Simulation summary

[transition-state theory on rev-vdW-DF2//r2SCAN+rVV10] hydroxylated rutile SnO2(110), with 4.7 terminal OH and 4.7 bridging OH per nm², reaction O-H* + Ru(tmm)(CO)3 → O-Ru(CO)3(tmm·H)* (Ru(tmm)(CO)3 = tricarbonyl(trimethylenemethane)ruthenium), cell footprint 1.29 nm², gas pressure set to 10 Pa (remark: this method missed its lab check on sticking probabilities; a lower path may exist; other bonds change too; sensitive to the slab's thickness; the product can fall back, so it assumes a further step that takes 1 s): log10(net TOF / s⁻¹) at 150 °C, without competing reactions = -13.5, log10(net TOF / s⁻¹) at 250 °C, without competing reactions = -13.5, log10(net TOF / s⁻¹) at 350 °C, without competing reactions = -13.6, log10(net TOF / s⁻¹) at 450 °C, without competing reactions = -13.6
[transition-state theory on rev-vdW-DF2//r2SCAN+rVV10] amorphous Al2O3 with 7.2 F per nm², reaction Hf(MeCp)2Me(OMe) → Hf(MeCp)2(OMe)* + Me* (Hf(MeCp)2Me(OMe) = methoxo(methyl)bis(methylcyclopentadienyl)hafnium), 2.22 nm² cell, gas at 10 Pa (remark: this method missed its lab check on sticking probabilities; a lower path may exist; a structure isn't fully relaxed; one patch of a glass that a learned potential made; the product can fall back, so it assumes a further step that takes 1 s; the slab has a lower form; with estimated vibrations): log10(net TOF / s⁻¹) at 150 °C, without competing reactions = -8.8, log10(net TOF / s⁻¹) at 250 °C, without competing reactions = -7.1, log10(net TOF / s⁻¹) at 350 °C, without competing reactions = -7.7, log10(net TOF / s⁻¹) at 450 °C, without competing reactions = -8.9
[transition-state theory on r2SCAN+rVV10] clean (100) surface of TiN, reaction [C6H5N]H* + Si2Cl6 → [C6H5N]Si(SiCl3)Cl2* + HCl at a full inhibitor layer of aniline (bound by aniline → C6H6N* + ½ H2; 4.5 per nm²), less one molecule per cell,, cell footprint 1.78 nm², gas pressure set to 10 Pa (remark: not checked against measurements; from a constrained structure, not a true saddle; with estimated vibrations): log10(net TOF / s⁻¹) at 250 °C, without competing reactions = -10.4, log10(net TOF / s⁻¹) at 400 °C, without competing reactions = -8.4, log10(net TOF / s⁻¹) at 550 °C, without competing reactions = -7.1
[transition-state theory on optB88-vdW//r2SCAN+rVV10] bare Ir(111), reaction Hf(NMe2)4 → C8H23HfN4* + H* (by C-H scission; Hf(NMe2)4 = tetrakis(dimethylamido)hafnium) at a full inhibitor layer of aniline (bound by aniline → aniline*; 1.3 per nm²), 1.59 nm² cell, gas at 10 Pa (remark: not checked against measurements; an unconfirmed saddle; assumes that the H is carried off; with estimated vibrations): log10(net TOF / s⁻¹) at 150 °C, without competing reactions = -1.0, log10(net TOF / s⁻¹) at 250 °C, without competing reactions = -2.1, log10(net TOF / s⁻¹) at 350 °C, without competing reactions = -2.9